[r²SCAN+rVV10] Mg3CdTe4 (P-43m), Nb on Mg's site, an ordered alloy: nearest-neighbour Nb–Te distance, charge state +3 = 2.66 Å, Nb off-site displacement, q = +3 = 0.01 Å, nearest-neighbour Nb–Te distance, charge state +2 = 2.72 Å, Nb off-site displacement, q = +2 = 0.01 Å, nearest-neighbour Nb–Te distance, charge state +1 = 2.78 Å, Nb off-site displacement, q = +1 = 0.00 Å